First-principles data

At the HSE06 hybrid DFT level, Ca<sub>2</sub>TlCsF<sub>6</sub> [Fm-3m, No. 225] shows a calculated least direct gap of 6.89 eV, a density of 4.79 g/cm³ and an energy above competing phases of 14 meV/atom.
According to r²SCAN+U, NiNa<sub>2</sub>IO<sub>6</sub> [C2, No. 5] has a calculated least direct gap of 0.85 eV.